| crystal | symmetry | case | theory | remark | result |
|---|---|---|---|---|---|
| HfSc2Se4 | Cmmm | - | DFT (PBEsol) | - | volume 21.5 Å³/atom |
| BiAlO2 | C2/m | - | DFT (PBEsol) | - | volume 13.6 Å³/atom |
| AlLiCa | P-62m | - | TM | doubtful | density of states within about 0.2 eV of the Fermi level 0.995 states/eV per atom |
| Li2Rb2TeSe | Imma | - | DFT (PBEsol) | - | volume 28.7 Å³/atom |
| Ag2Pt3Pd3 | P2/m | - | DFT-LDA | - | theoretical band gap 0.00 eV |
| ZnIr2Ge | Fm-3m | - | DFT (PBEsol) | - | volume 13.7 Å³/atom |
| CaMgZn2In | I-4m2 | - | DFT (PBEsol) | - | formation energy -0.25 eV/atom |
| Ga3Ag2LiO6 | C2/m | - | RS-DDH | - | theoretical band gap 3.01 eV |
| Bi2O2S | P-3m1 | - | DFT (PBEsol) | without LO-TO splitting | highest zone-center phonon 376 cm-1 |
| TaGe2 | P6222 | pressurized to 10 GPa | DFT (r2SCAN) | without LO-TO splitting | highest zone-center phonon 272 cm-1 |
| Ga2CuLaMg | I-4m2 | - | DFT (PBEsol) | - | lowest optical phonon at the zone centre (negative if imaginary) 83.72 cm⁻¹; resistivity from phonons at 300 K (in the basal plane) 22.65 μΩ cm; resistivity from phonons at 300 K (along c) 18.66 μΩ cm; electron-phonon coupling constant λ 0.410; electrons' mean free path at 300 K 7.619 nm |
| KAgSbCl6 | C2 | on the lattice of KAgBiCl6 | hybrid DFT (HSE06) | doubtful: the average over energy may be far from the value at the Fermi level itself, and can even change the other way | density of states within about 0.2 eV of the Fermi level 0.593 states/eV per atom |
| IrPS | P213 | under uniaxial strain of +3.6% in the [001] direction | DFT (PBEsol) | - | energy relative to the unstrained cell 24.26 meV/atom; uniaxial stress, positive in tension 14.06 GPa |
| SrZnSeO5 | C2/c | - | r2SCAN+D3(BJ)-ATM | - | formation energy -1.59 eV/atom |
| MnSrCs2Br6 | P-3m1 | - | PET-OMat-S (machine-learned potential) | - | bulk modulus 8 GPa |
| AlAgPdHf | F-43m | pressurized to 10 GPa | GAM | - | density of states within about 0.2 eV of the Fermi level 0.345 states/eV per atom; mean Fermi velocity 4.802 10⁵ m/s |